DFT results

Bi substituting for Te (site 1 of 2) in Al2Te2BrI (Cm) (1 in 12) was studied in LDA (remark: doubtful), where its substitution energy equals 2.0 eV.

Within PET-MAD-S 1.6 (machine-learned potential), a neutral Pd-on-Si antisite defect (PdSi) in orthorhombic Zr$_{2}$PdSi$_{2}$ (Immm) (35-atom supercell, elemental reference states) is found to have a defect formation energy of 1.2 eV.

SrCaMg8Ge6 (I4/mmm) was studied in r²SCAN, where its density of states within about 0.4 eV of the Fermi level equals 0.146 states/eV per atom and its energy of mixing from SrMg4Ge3 and CaMg4Ge3 in the P4/mmm structure equals 1.034 meV/atom.

Within PET-OMAD-S (machine-learned potential), tetragonal Zr$_{4}$TiIn$_{3}$ (I4/mmm) (remark: without LO-TO splitting) is found to have a top optical phonon of 214 cm⁻¹.

Within HISS, the monoclinic IrCo$_{7}$Ni$_{2}$(100) surface (C2/m) (film thickness 6.2 Å) (remark: doubtful: it includes the strain energy of another functional's geometry) is found to have a surface energy of 2.1 J/m².

Within GGA-PBEsol, monoclinic ordered Sc$_{0.5}$Al$_{0.25}$In$_{0.25}$N (Pm) is found to have a static permittivity of 12.

the monoclinic SrCu$_{3}$Ge$_{2}$(110) surface (C2/m) (film thickness 3.9 Å) was studied in GGA-PBEsol, where its density of states within about 0.2 eV of the Fermi level equals 0.614 states/eV per atom.

Within PBEsol+SOC, S substituting for Br in Li2ClBr (P-4m2) (1 in 8) is found to have a net spin moment of the cell of 0.997 μB, a largest spin moment on one atom of 0.455 μB and a largest orbital moment on one atom, in size of 0.233 μB.

orthorhombic Ta$_{3}$Nb$_{4}$N$_{7}$ (Amm2) was studied in r²SCAN, where its energy of formation equals -1.3 eV per atom.

Ge replacing Al (GeAl) in trigonal Ca$_{3}$Al$_{3}$Si$_{2}$TaO$_{14}$ (P321) (on 1 of 9 sublattice sites) was studied in HSE, where its substitution energy equals 5.9 eV.

Within vdW-DF3-opt1, orthorhombic SrPdNiGa$_{5}$ (Imm2) is found to have a density of states within about 0.2 eV of the Fermi level of 0.304 states/eV per atom.

Within r²SCAN, the tetragonal CaMg$_{2}$Cu$_{4}$(100) surface (I4/mcm) (film thickness 7.7 Å) is found to have a surface energy of 1.1 J/m².

Within GGA-PBEsol, the hexagonal ZrAuGa(11-20) surface (P-6m2) (film thickness 8.7 Å) is found to have a surface energy of 1.9 J/m².

Within r2SCAN+rVV10, the tetragonal TiNi$_{2}$Cu(110) surface (P4/mmm) (film thickness 4.3 Å) is found to have a density of states within about 0.2 eV of the Fermi level of 0.528 states/eV per atom.

The (0001) surface of Ta2Co3Au2 (R-3m) (13.3 Å film) was studied in PBEsol+SOC, where its density of states within about 0.2 eV of the Fermi level equals 0.871 states/eV per atom, its largest spin moment on one atom equals 0.920 μB and its largest orbital moment on one atom, in size equals 0.073 μB.

Within r2SCAN+rVV10, the (101) surface of MgPd5Ag4 (P4/mmm) (6.2 Å film) is found to have a density of states within about 0.2 eV of the Fermi level of 0.376 states/eV per atom.

Within optPBE-vdW, the neutral S vacancy (VS) (site 2 of 4) in rhombohedral Zn$_{7}$S$_{4}$Te$_{3}$ (R3m) (42-site supercell) is found to have a calculated gap between filled and empty levels of 0.172 eV.

Within r²SCAN, In replacing Cu (InCu) in triclinic CuWO$_{4}$ (on 1 of 4 sublattice sites) (remark: not the ground state) is found to have a lattice constant a of 4.740 Å, a lattice constant b of 4.929 Å, a lattice constant c of 5.823 Å, a mean distance from the doped site to its 4 nearest neighbours of 2.102 Å and a change in volume per atom of 1.659 %.

The neutral Cd vacancy (VCd) (site 1 of 2) in orthorhombic CdO (Pmmn) (24-site supercell) was studied in AM05, where its net spin moment of the cell equals 2 μB and its largest spin moment on one atom equals 0.411 μB.

Y4HfN5 (I4/m) was studied in GGA-PBEsol (remark: without LO-TO splitting), where its top optical phonon equals 505 cm⁻¹.

Within r²SCAN, the orthorhombic PtAuAg$_{2}$(110) surface (Pmm2) (film thickness 4.6 Å) is found to have a density of states within about 0.2 eV of the Fermi level of 0.427 states/eV per atom.

quadruple perovskite Al₄Mn₃YO₁₂ was studied in PBEsol+DMFT (remark: not the ground state), where its largest lasting moment of a d shell in the paramagnet equals 3.963 μB and its largest instantaneous moment of a d shell equals 4.038 μB.

the monoclinic CuAlSSe(010) surface (Cc) (film thickness 11.5 Å) was studied in HLE16, where its ionization potential equals 7.1 eV.

Within LDA, the trigonal CsAgTeCl$_{6}$(11-20) surface (P312) (film thickness 10.4 Å) is found to have a calculated band gap of 1.6 eV.